Simulation summary

ZnGeN2 [#160]
functional: PBEsol
elastic constant C44: 70.49 GPa
Poisson's ratio (Hill average): 0.290
longitudinal speed of sound in a polycrystal: 6.699 km/s
transverse speed of sound in a polycrystal: 3.642 km/s
elastic Debye temperature: 535.8 K

BiSbSeTe2 [P2/m], -1.5% uniaxial strain along [010]
functional: r2SCAN+D3(BJ)
calculated smallest direct gap: 0.368 eV